formula; space group; case; method; remark; substitution energy [eV]
zinc metagermanate ilmenite; -; point defect Si(Zn), 1 out of 8; r²SCAN; -; 2.71
6H-FeBaO₃; P6₃/mmc, no. 194; point defect Cl(Fe) (site 2 of 2), 1 out of 6; r²SCAN; doubtful: it includes the strain energy of another functional's geometry; 7.75
PNO; I2₁2₁2₁, no. 24; point defect Si(P), 1 out of 12; r²SCAN; -; -0.07
hexagonal tungsten disilicide; -; point defect Cd(Si), 1 out of 18; HSE; doubtful: it includes the strain energy of another functional's geometry; 2.42
TlLaI; -; point defect Ra(La) in a sheet, 1 out of 8; HSE; doubtful: a reported test of magnetic order or of stability may not show what is said of it; 0.40
Al₂Rh₆B; Fm3̄m, no. 225; point defect In(Al), 1 out of 8; r2SCAN+SOC; -; 0.84
Nb₃S₄; P6₃/m, no. 176; point defect Br(S) (6-fold site), 1 out of 16; GGA-PBEsol; -; 1.95
GeSi5; Amm2; C substituting for Ge, 1 in 12; GGA-PBEsol; -; 1.35
Sn₈IrCa₂; P4/mmm, no. 123; point defect Sr(Ca), 1 out of 8; LAK; doubtful: it includes the strain energy of another functional's geometry; -0.19
BiNiTe; Pmn2₁, no. 31; point defect Cu(Ni), 1 out of 8; r2SCAN-L; doubtful: it includes the strain energy of another functional's geometry; 0.42
PdAsO₄; I4₁md, no. 109; point defect Pb(As), 1 out of 6; MACE-MPA-0 (machine-learned potential); -; 1.26
indium monosulfide; Pnnm, no. 58; point defect Fe(S), 1 out of 16; r²SCAN; -; 3.96
Sc₂Y₂BBr₅; C2/m, no. 12; point defect Se(Br) (next to 3 Sc and 1 Y), 1 out of 15; GGA-PBEsol; -; -0.08
PtTe2; P-3m1; Sn substituting for Te, 1 in 18; AM05; doubtful: it includes the strain energy of another functional's geometry; -0.28
NbTaHf; P3m1, no. 156; point defect Zr(Nb), 1 out of 9; PET-OMat-S (machine-learned potential); -; 0.24
CdAgKSe₂; P1̄, no. 2; point defect Li(Ag) (site 2 of 2), 1 out of 6; MACE-MPA-0 (machine-learned potential); -; -1.33